Computed values

## tetragonal Ba₄WSnO₈ (P4/mmm, No. 123)
PBEsol results
formation energy: -2.52 eV atom⁻¹

## CsTcF6 (R-3m), +3% biaxial strain in the (0001) plane, other dimensions held
PET-OMat-S (machine-learned potential) results
elastic strain energy: 2.364 meV per atom
average in-plane normal stress (+ tensile, − compressive): 0.558 GPa